DFT results

Calculations on Na3Cl2I (P-3m1) (+2.4% equibiaxial strain in (0001)) with LDA yield a lowest zone-centre optic mode frequency (negative when imaginary) of 65.98 cm-1.